First-principles data

4H-SiC in P63mc, As on the Si site next to interstitial C, 4H polytype, charge 0, spin 1/2, on the hexagonal site of Si, about Cs symmetry, nucleus: As with 4 C at 1.77 to 1.93 Å, part of the defect, 1.77 Å from the atom with the most spin | r2SCAN on HSE06 geometries (remark: the isotropic part lacks core polarization; in a test radical the isotropic part was over 25% off the all-electron value) | isotropic hyperfine coupling to arsenic-75: -51.3 MHz | b(⁷⁵As) (anisotropic hf term, A∥ = a + 2b): -5.36 MHz
amorphous mixed oxide of indium, gallium and zinc in the atomic proportions 4:2:3, H on metal at an O vacancy holding one H (charge -1; with two electrons trapped on metals) | HSE06 on r2SCAN geometries (remark: such values missed their lab check, which had only other elements; a learned potential made the glass; most sites may ionize in a larger cell; some sites include a lasting rearrangement of the glass; most sites are probably less stable than at charge +1) | avg. absolute ²H QCC (C_Q, 15 sites): 0.061 MHz | unsigned quadrupolar coupling C_Q of the ²H nucleus, lowest value among 15 sites: 0.027 MHz | largest absolute ²H quadrupole coupling constant C_Q among 15 sites: 0.091 MHz | standard deviation (1σ) of the magnitude of the ²H quadrupolar coupling constant C_Q over 15 sites: 0.017 MHz | size of the quadrupole coupling C_Q of ²H (mean over the 4 sites where it's bonded to 1 Ga and 1 Zn): 0.072 MHz | size of the quadrupole coupling C_Q of ²H (mean over the 3 sites where it's bonded to 2 In): 0.057 MHz
Ba in Im-3m, r2SCAN structure | HSE06 + Boltzmann transport with a constant mean free path (remark: the same calculation in r2SCAN missed its lab check; the structure isn't fully relaxed) | 295 K Hall concentration (unsigned, from the mean Hall coefficient): 0.804 ×10²² cm⁻³ | μH(295 K) per nm of mean free path: 2.84 cm² V⁻¹ s⁻¹
EtSH adsorbed on fluorinated monoclinic HfO2(001), with 7.6 bridging F per nm², molecular adsorbate, areal density 0.95 nm⁻² | ωB97M-V//r2SCAN+rVV10 (remark: not checked against measurements; one of several forms of this termination; the surface is metastable, as it has a lower form) | Ead (negative values indicate attraction to the surface): -1.18 eV
gaseous C6H7 (SMILES [CH2]C1=CC=CC1) | ωB97M-V//ωB97X-D3(BJ) (remark: not checked against measurements) | AIE: 6.90 eV
indium gallium zinc oxide InGaZnO4 in P2/m, Al on the Ga site next to an O monovacancy, Ga and Zn ordered in rows, charge 0, on the O site with 2 Ga at 1.88 to 2.15 Å and 2 Zn at 1.97 Å, atom: O with 1 Al at 1.76 Å, 2 Zn at 2.00 to 2.01 Å and 1 Ga at 2.23 Å, 1.8 Å from the defect | PBEsol ΔSCF on r2SCAN geometries (remark: such values missed their lab check) | O 1s XPS chemical shift vs. the equivalent site in the defect-free crystal: -0.03 eV | O 1s core-level binding energy shift relative to the average over O sites in the perfect crystal: 0.07 eV
Si(100)-(2×1), with one H on each dimer atom, after adsorbing 1.7 HCl per nm², removal of one surface atom as SiCl2(g), 1.18 nm² cell | rev-vdW-DF2//r2SCAN+rVV10 (remark: not checked against measurements; a rebuilt layer, which a real surface needn't reach; an upper bound) | removal energy at the easiest site found, with any ligands taken from the surface: 4.58 eV
gas-phase dissociative electron attachment e⁻ + SbMe2(iPr) → SbMe(iPr) + CH3⁻ | PBE0-D3(BJ)//ωB97X-D3(BJ) (remark: not checked against measurements) | thermochemical threshold at 0 K: 2.56 eV
C solute occupying an interstitial site at a Σ75 (3 -4 0)/(2 -11 10) asymmetric boundary in bcc W, θ = 52.2°, site no. 2 of 135 in order of increasing energy from a machine-learning potential, 0.66 solutes per nm² | LAK + Landauer transport (remark: the same calculation in r2SCAN missed its lab check on pure metals' clean boundaries) | ΔγGB (specific resistance change from the clean GB): -0.050 fΩ m² | specific resistance (resistance × area): 1.95 fΩ m² | average electron reflection coefficient, incident from the (3 -4 0) grain: 58.2 % | average electron reflection coefficient, incident from the (2 -11 10) grain: 58.0 % | area-normalised Landauer conductance, G/A: 0.2971 ×10¹⁵ S/m²
SiF4 adsorbed on the clean Mo(110) surface, molecular adsorbate, areal density 0.89 nm⁻² | rev-vdW-DF2 (remark: at best metastable, as a reacted form is lower in r2SCAN+rVV10) | shortest F-Mo bond length between adsorbate and surface: 2.20 angstrom
cyclo[C(CHCH)CHCHCHCH]* + * → cyclo[C(CHCH)CCHCHCH]* + H* over Rh(211) | r2SCAN+rVV10//rev-vdW-DF2 (remark: the same calculation in rev-vdW-DF2 missed its lab check; the slab's lower magnetic state isn't used) | transition-state energy relative to the adsorbed reactant: 0.49 eV
hydroxylated bixbyite In2O3(111), with 3.4 bridging OH per nm², surface In atom (bonded to 5 O, and to S of the adsorbate; 1.6 Å below the adsorbate-free surface's top heavy atom) beside reacted EtSH (split into C2H5S (on In) and H (on O)), coverage 0.56 per nm² | r2SCAN+rVV10 (remark: other products may be lower) | length of the shortest indium–oxygen bond: 2.10 angstrom | maximum In–O bond length: 2.39 angstrom | distance from surface In to the bonded S atom of the adsorbate: 2.53 angstrom
otherwise H-covered Si(110), reaction PH3(g) → PH2* + H* (dissociative adsorption) at two bonded surface atoms (bare Ge and bare Ge), 1.25 nm² cell | transition-state theory on rev-vdW-DF2//r2SCAN+rVV10 (remark: r2SCAN+rVV10 missed its lab check on barriers) | log10 r (r in s⁻¹ per free site), from the gas phase at 1 Torr and 400 °C: 1.4 | log10 r (r in s⁻¹ per free site), from the gas phase at 1 Torr and 600 °C: 1.6 | log10 r (r in s⁻¹ per free site), from the gas phase at 1 Torr and 800 °C: 1.8 | log10 r (r in s⁻¹ per free site), from the gas phase at 1 Torr and 1000 °C: 2.0 | log10(k/s⁻¹) from the adsorbed state at 400 °C: 7.0 | log10(k/s⁻¹) from the adsorbed state at 600 °C: 8.2
stepped Ir(211) with one top-plane Ir atom replaced by I, iodine relaxes away from the ideal site | r2SCAN+rVV10 on rescaled rev-vdW-DF2 geometries (remark: the same calculation in rev-vdW-DF2 missed its lab check on pure metals; metastable, as the impurity lies lower away from the site) | incorporation energy of I in place of Ir (I supplied by gaseous HI minus ½ H2, displaced atom going to crystalline Ir): -1.94 eV | segregation energy ΔE_seg referenced to a like site 4.6 Å beneath the surface (negative values favour this site): -6.87 eV
Rh(CH2CHCH2)2(CH2CHCH)/RhSi(011) (MnP-type, Si-terminated, axes b < a < c) | optB88-vdW//rev-vdW-DF2 (remark: the same calculation in rev-vdW-DF2 missed its lab check) | formation energy w.r.t. Rh(s) + CH4(g) + H2(g): 7.91 eV
lutetium iridium boride LuIr3B2 in P6/mmm | RPBE + Boltzmann transport (remark: the same calculation in r2SCAN missed its lab check; the phonons aren't converged; the lattice has imaginary phonons at 295 K in one or more functionals; the mean free path is too short for Boltzmann transport to be reliable) | a-axis phonon-limited resistivity at 373 K: 148 μΩ cm | ρc(373 K), phonon-limited: 36.0 μΩ cm | phonon-limited electrical resistivity at 373 K, averaged over directions: 72.6 μΩ cm
Ru(acac)2(CO) adsorbed on Ru(0001), acac: acetylacetonate | rev-vdW-DF2 (remark: this method missed its lab check) | formation energy referenced to solid Ru and gas-phase CH4, H2O and H2: 9.40 eV
H_i point defect near the interface of a-HfO2 on a-SiO2, 3.8 Å inside a-HfO2 from interface 1, coordinated by 1 O (q = +1) or 3 Hf (q = -1) | DFT-HSE06 (remark: one site in one model; this method missed its lab check) | Fermi level above the amorphous HfO2 VBM at which charge states +1 and -1 have equal formation energy: 3.94 eV | conduction band minimum of amorphous HfO2 minus the (+1/-1) charge transition level: 1.61 eV | Fermi level above the amorphous SiO2 VBM at which charge states +1 and -1 have equal formation energy: 4.71 eV | conduction band minimum of amorphous SiO2 minus the (+1/-1) charge transition level: 2.76 eV
SiCl3F(ads) on Mo3Si(110) with Si termination | r2SCAN+rVV10//rev-vdW-DF2 (remark: the same calculation in rev-vdW-DF2 missed its lab check on binding energies) | harmonic Gibbs free energy of adsorption at 10 Pa and 200 °C: 0.76 eV | harmonic Gibbs free energy of adsorption at 10 Pa and 300 °C: 0.99 eV | harmonic Gibbs free energy of adsorption at 10 Pa and 400 °C: 1.23 eV
titanium adatom on cobalt (0001) | RPBE | shortest distance to an Co atom at the transition state of the lowest-barrier hop: 2.23 angstrom | vertical distance above the clean surface's outermost atom at the saddle of the minimum-barrier hop: 1.76 angstrom | q_Bader at the saddle point of the easiest hop: 0.93 e | size of the adatom's Hirshfeld spin moment at the activated state of the easiest hop: 1.23 μ_B
tetragonal PbTiO3 in P4mm, Ru on Pb's site, with the pure elements as reservoirs | DFT-HSE06 (remark: a hybrid suits this metal reservoir poorly; not checked against measurements) | E_form at the VBM (q = -2): 6.63 eV
wurtzite Al0.75Sc0.25N containing 16.7 at.% lanthanum relative to total cations, (0001) film, +3% biaxial strain, one Al28Sc12La8N48 SQS | r2SCAN+rVV10 | mean BEC of N perpendicular to c: -2.96 e | Z*33(N), mean, with axis 3 along c: -3.12 e
Li-rich antiphase boundary on (1 0 1) with displacement vector 1/2[1 -1 0] in L12 Al3Li | RPBE (remark: not checked against measurements) | areal energy of the APB, μ_Al equal to the energy per atom of elemental Al: 0.133 J/m^2
amorphous In-Zn oxide (In:Zn = 1:5), Zn atom (with a share of the trapped electrons; neighbours O at 1.91, 1.97 and 2.32 Å; nearest metal Zn at 2.48 Å; 4.25 Å from the defect) at interstitial H (charge -1; as a hydroxyl; nearest metals Zn at 2.4 Å, Zn at 2.5 Å, In at 2.6 Å, Zn at 2.7 Å and In at 2.9 Å) | DFT-r2SCAN (remark: such values missed their lab check; a learned potential made the glass; it may ionize in a larger cell; metals trap two of the electrons, and in HSE06 such forms are almost never as stable as charge +1) | QCC C_Q for Zn-67: 32.3 MHz | electric-field-gradient (EFG) asymmetry η: 0.37